PBEsol ΔSCF on r2SCAN+rVV10 geometries run on (101) face of alpha-cristobalite (SiO2) bearing 4.9 chlorine atoms per square nanometer, surface Si atom (bonded to 3 O, and to C of the adsorbate; 2.3 Å below the adsorbate-free surface's top heavy atom) beside reacted AlMe2Cl (split into CH3AlCl2 (with Cl from the slab, on Cl) and CH3 (on Si)), at a coverage of 0.61/nm² (remark: its lab check passed, but had no case like this; other products may be lower) finished: Si 2p3/2 core-level binding energy (CLBE, from the surface's pre-adsorption vacuum level, aligned to one measured peak) = 108.00 eV, EB(Si 2p3/2) − EB(substrate Si 2p3/2) = -0.78 eV
r2SCAN ΔSCF on r2SCAN+rVV10 geometries run on bare Si(111), with adatoms and rest atoms (2×2), surface Si atom (bonded to 3 Si, and to Cl of the adsorbate; 0.2 Å above the adsorbate-free surface's top heavy atom) beside reacted HCl (split into Cl (on Si) and H (on Si)), at a coverage of 0.65/nm² (remark: the real surface's full reconstruction is left out; other products may be lower) finished: Si 2p3/2 core-level binding energy (CLBE, from the surface's pre-adsorption vacuum level, aligned to one measured peak) = 105.10 eV, EB(Si 2p3/2) − EB(substrate Si 2p3/2) = 1.02 eV, initial-state term of ΔEB(Si 2p3/2) relative to the substrate line = 1.03 eV, final-state component of the Si 2p3/2 CLS (referenced to the substrate line) = -0.01 eV
PBEsol ΔSCF on r2SCAN+rVV10 geometries run on β-Si3N4 (0001) facet functionalized with NH2 at 6.0/nm² and NH at 6.0/nm², Si atom (in a molecule with no bond to the surface; bonded to 3 O and C) of intact adsorbed Si(nPr)(OMe)3, at a coverage of 0.67/nm² (remark: its lab check passed, but had no case like this) finished: Si 2p3/2 core-level binding energy (CLBE, from the surface's pre-adsorption vacuum level, aligned to one measured peak) = 106.51 eV, EB(Si 2p3/2) − EB(substrate Si 2p3/2) = 1.96 eV
PBEsol ΔSCF on r2SCAN+rVV10 geometries run on pristine (010) facet of Pnma NiSi (smallest lattice constant b), Si atom (bonded to 3 H and N, and to 2 Ni of the surface) of intact adsorbed SiH3(NMe2), at a coverage of 0.89/nm² (remark: its lab check passed, but had no case like this; the thin slab distorts; the surface is metastable, as it has a lower form) finished: Si 2p3/2 core-level binding energy (CLBE, Fermi-level reference, aligned to one measured peak) = 101.02 eV, EB(Si 2p3/2) − EB(substrate Si 2p3/2) = 1.25 eV
HSE06 ΔSCF on r2SCAN+rVV10 geometries run on fluorinated monoclinic HfO2(001) with 7.6 × 10¹⁴ bridging F atoms/cm², Si atom (bonded to N and 3 C) of intact adsorbed SiMe3(NMe2), at a coverage of 0.95/nm² (remark: its lab check passed, but had no case like this; one of several forms of this termination; the surface is metastable, as it has a lower form) finished: Si 2p3/2 core-level binding energy (CLBE, from the surface's pre-adsorption vacuum level, aligned to one measured peak) = 106.39 eV